According to ωB97M-V//ωB97X-D3(BJ), gaseous MnCp(CO)2(N2) (name: dicarbonyl(cyclopentadienyl)(dinitrogen)manganese) has a Mn 3d character of the added electron's orbital in the dissociated anion of 38 %, a C 2p character of the added electron's orbital in the dissociated anion of 37 %, an O 2p character of the added electron's orbital in the dissociated anion of 21 %, a contribution from outside the free atoms' occupied shells to the added electron's orbital in the fragmented anion of 4 % and an RMS radius of the excess-electron orbital in the fragmented anion of 1.8 Å.